DFT results

- As2CdRb4 in R-3m, at the lattice parameters of K4CdAs2: DFT-PBEsol B0 22 GPa
- Pt7Zr in I4/mmm: MACE-MPA-0 (machine-learned potential) B0 230 GPa
- Ru2NiPtSi2 in P4/mmm: DFT-HSE06 B0 240 GPa
- CaInZn3 in I4mm: MACE-MPA-0 (machine-learned potential) B0 44 GPa
- CdCrPt2 in P4/mmm: DFT-PBEsol B0 188 GPa
- N2PbSiTi4 in P2/m: DFT-PBEsol B0 153 GPa
- Ti6SnBi2 in P-62m: PET-OMat-S (machine-learned potential) B0 99 GPa
- ordered Hg0.375Zn0.625S0.75Te0.25 in P3m1: PET-OMAD-S (machine-learned potential) B0 60 GPa